Within HSE06, D022 TaPd3 (I4/mmm) (remark: not checked against measurements) is found to have a G/A (ballistic) across (001) of 0.429 ×10¹⁵ S/m², a G/A (ballistic) across (100) of 0.508 ×10¹⁵ S/m², a G/A (ballistic) across (110) of 0.549 ×10¹⁵ S/m², a G/A (ballistic) across (101) of 0.492 ×10¹⁵ S/m², a G/A (ballistic) across (111) of 0.536 ×10¹⁵ S/m² and a direction-averaged specific Sharvin conductance of 0.498 ×10¹⁵ S/m².
Within r²SCAN, MoNi3 (Pmmn) (a < b setting) (remark: not checked against measurements) is found to have a G/A (ballistic) across (001) of 0.393 ×10¹⁵ S/m², a G/A (ballistic) across (100) of 0.473 ×10¹⁵ S/m², a G/A (ballistic) across (010) of 1.19 ×10¹⁵ S/m², a G/A (ballistic) across (110) of 0.824 ×10¹⁵ S/m², a G/A (ballistic) across (101) of 0.461 ×10¹⁵ S/m² and a G/A (ballistic) across (011) of 0.825 ×10¹⁵ S/m².
Pd5InP (P4/mmm) (r2SCAN-relaxed structure) was studied in LAK, where its G/A (ballistic) across (001) equals 0.300 ×10¹⁵ S/m², its G/A (ballistic) across (100) equals 0.226 ×10¹⁵ S/m², its G/A (ballistic) across (110) equals 0.237 ×10¹⁵ S/m², its G/A (ballistic) across (101) equals 0.246 ×10¹⁵ S/m² and its G/A (ballistic) across (111) equals 0.244 ×10¹⁵ S/m².
A15 Nb3Os (r2SCAN-relaxed structure) was studied in HSE06, where its G/A (ballistic) across (001) equals 0.637 ×10¹⁵ S/m², its G/A (ballistic) across (110) equals 0.689 ×10¹⁵ S/m² and its G/A (ballistic) across (111) equals 0.721 ×10¹⁵ S/m².
Cs2AgAuCl6 (Fm-3m) (r2SCAN-relaxed structure) was studied in LAK (remark: without dispersion, so weakly bound layers or chains may lie too far apart), where its G/A (ballistic) across (001) equals 0.176 ×10¹⁵ S/m², its G/A (ballistic) across (110) equals 0.200 ×10¹⁵ S/m² and its G/A (ballistic) across (111) equals 0.200 ×10¹⁵ S/m².
Within HSE06, MoPt2 (Immm) (r2SCAN-optimized geometry with lattice parameters a < b < c) (remark: the lattice has imaginary phonons at 295 K in one or more functionals) is found to have a G/A (ballistic) across (111) of 1.05 ×10¹⁵ S/m².
Within HSE06, RhSi (rhodium monosilicide) (Pnma) (remark: not checked against measurements) is found to have a G/A (ballistic) across (111) of 0.270 ×10¹⁵ S/m² and a direction-averaged specific Sharvin conductance of 0.226 ×10¹⁵ S/m².
B2 LiTl (r2SCAN-relaxed structure) was studied in LAK, where its G/A (ballistic) across (001) equals 0.787 ×10¹⁵ S/m², its G/A (ballistic) across (110) equals 0.877 ×10¹⁵ S/m² and its G/A (ballistic) across (111) equals 0.937 ×10¹⁵ S/m².
MoSi2-type Au2Al (I4/mmm) (r2SCAN structure) was studied in HSE06 (remark: the lattice has imaginary phonons at 295 K in one or more functionals), where its G/A (ballistic) across (001) equals 0.565 ×10¹⁵ S/m², its G/A (ballistic) across (100) equals 0.731 ×10¹⁵ S/m², its G/A (ballistic) across (110) equals 0.738 ×10¹⁵ S/m², its G/A (ballistic) across (101) equals 0.707 ×10¹⁵ S/m² and its G/A (ballistic) across (111) equals 0.727 ×10¹⁵ S/m².
Within PBEsol, Bi2Te3-type indium sesquitelluride (R-3m) (r2SCAN-relaxed structure) (remark: without dispersion, so weakly bound layers or chains may lie too far apart) is found to have a G/A (ballistic) across (0001) of 0.213 ×10¹⁵ S/m², a G/A (ballistic) across (10-10) of 0.132 ×10¹⁵ S/m², a G/A (ballistic) across (11-20) of 0.131 ×10¹⁵ S/m² and a G/A (ballistic) across (10-11) of 0.135 ×10¹⁵ S/m².
Within LAK, Li2RhGa (F-43m) (remark: not checked against measurements) is found to have a G/A (ballistic) across (001) of 0.820 ×10¹⁵ S/m², a G/A (ballistic) across (110) of 0.776 ×10¹⁵ S/m², a G/A (ballistic) across (111) of 0.778 ×10¹⁵ S/m² and a direction-averaged specific Sharvin conductance of 0.795 ×10¹⁵ S/m².
Within LAK, SrPdGa3 (Cmcm) (r2SCAN-relaxed structure, c < a < b) is found to have a G/A (ballistic) across (111) of 0.353 ×10¹⁵ S/m².
Within LAK, rock-salt YS (Fm-3m) (remark: not checked against measurements) is found to have a G/A (ballistic) across (001) of 0.708 ×10¹⁵ S/m², a G/A (ballistic) across (110) of 0.760 ×10¹⁵ S/m², a G/A (ballistic) across (111) of 0.780 ×10¹⁵ S/m² and a direction-averaged specific Sharvin conductance of 0.750 ×10¹⁵ S/m².
CrB-type calcium monosilicide (r2SCAN-relaxed structure, c < a < b) was studied in PBEsol, where its G/A (ballistic) across (111) equals 0.322 ×10¹⁵ S/m².
CrB4 (chromium tetraboride) (Immm) (r2SCAN-optimized geometry with lattice parameters a < b < c) was studied in PBEsol (remark: the lattice has imaginary phonons at 295 K in one or more functionals), where its G/A (ballistic) across (111) equals 0.190 ×10¹⁵ S/m².
Hf5Rh2In4 (Pbam) (r2SCAN structure, axes c < a < b) was studied in HSE06, where its G/A (ballistic) across (111) equals 0.327 ×10¹⁵ S/m².